First-principles data

When the recoil ejection of WO from the surface of initially bare W(110), then modified (added O: 1.2 per nm²) (kick along the outward normal to the group WO as a whole with ligands that it shared with its neighbours, which has 10 W-W and 2 O-W bonds to the surface and whose W lies 1.16 Å below the highest atom, 0.85 nm² cell at 0 K, one trajectory after a recoil of 11.56 eV, the departing fragment being the kicked atoms with any ligands that hung on them, less any that have broken away) is calculated with r2SCAN molecular dynamics, the retarding force on the leaving fragment at 192.46 fs is 2.19 eV/Å, the retarding force on the leaving fragment at 267.45 fs is 2.57 eV/Å and the retarding force on the leaving fragment at 366.45 fs is 1.86 eV/Å.
We ran r2SCAN molecular dynamics on the recoil ejection of HfCl from the surface of (001) face of monoclinic HfO₂, reconstructed while bare and then modified by replacing O with 2 Cl at 2.8 per nm² (outward-normal kick to the whole HfCl group incl. shared ligands, 5 Hf-O, 1 Hf-Cl and 1 Cl-Hf bonds to the surface, Hf 3.62 Å below the highest atom, 1.06 nm² cell, 0 K, one trajectory, 25.31 eV recoil, departing fragment = kicked atoms plus ligands that stayed on them, minus any that broke away) and found that its retarding force on the leaving fragment at 97.28 fs is 2.95 eV/Å, its retarding force on the leaving fragment at 116.19 fs is 2.15 eV/Å, its retarding force on the leaving fragment at 136.16 fs is 1.63 eV/Å, its retarding force on the leaving fragment at 160.57 fs is 3.34 eV/Å, its retarding force on the leaving fragment at 185.43 fs is 4.53 eV/Å and its retarding force on the leaving fragment at 217.41 fs is -3.25 eV/Å.
When the recoil ejection of AlF from the surface of initially clean α-Al₂O₃(0001) after substitution of O by 2 F (5.1 nm⁻²) (outward-normal kick to the whole AlF group incl. shared ligands, 2 Al-O, 2 Al-F and 1 F-Al bonds to the surface, Al 1.70 Å below the highest atom, 1.37 nm² cell, 0 K, one trajectory, 16.07 eV recoil, departing fragment = kicked atoms plus ligands that stayed on them, minus any that broke away) is calculated with r2SCAN molecular dynamics, the retarding force on the leaving fragment at 6.69 fs is 9.60 eV/Å, the retarding force on the leaving fragment at 14.1 fs is 8.18 eV/Å, the retarding force on the leaving fragment at 24.62 fs is 4.97 eV/Å, the retarding force on the leaving fragment at 35.84 fs is 1.33 eV/Å, the retarding force on the leaving fragment at 49.77 fs is 0.69 eV/Å and the retarding force on the leaving fragment at 63.32 fs is -0.18 eV/Å.
When the recoil ejection of Ge from the surface of fluorinated rutile GeO2(110), with 5.6 terminal F and 5.6 bridging F per nm² (kick along the outward normal to the Ge atom, which has 4 Ge-O and 2 Ge-F bonds to the surface and lies 1.96 Å below the highest atom, 1.07 nm² cell at 0 K, one trajectory after a recoil of 17.16 eV, the departing fragment being the kicked atoms with any ligands that hung on them, less any that have broken away) is calculated with r2SCAN molecular dynamics, the retarding force on the leaving fragment at 94.39 fs is -1.43 eV/Å, the retarding force on the leaving fragment at 111.81 fs is 3.13 eV/Å and the retarding force on the leaving fragment at 129.59 fs is 4.56 eV/Å.
When the recoil ejection of Ga(OH) from the surface of reconstructed a-InGaZnO₄ surface with OH (Ga(OH) launched outward along the surface normal with 16.61 eV, all its atoms at one velocity, 3 Ga-O surface bonds, Ga 2.48 Å below the highest atom, 1.16 nm² cell at 0 K, single run, the outgoing fragment being the kicked atoms with any ligands still hanging on, minus any that broke away) is calculated with r2SCAN molecular dynamics (remark: may be off, as the trajectory didn't conserve energy well; a learned potential made the glass), the retarding force on the leaving fragment at 8.73 fs is 4.11 eV/Å, the retarding force on the leaving fragment at 17.73 fs is 5.12 eV/Å, the retarding force on the leaving fragment at 28.23 fs is 5.21 eV/Å, the retarding force on the leaving fragment at 38.73 fs is 4.69 eV/Å, the retarding force on the leaving fragment at 52.23 fs is 2.87 eV/Å and the retarding force on the leaving fragment at 65.73 fs is 1.52 eV/Å.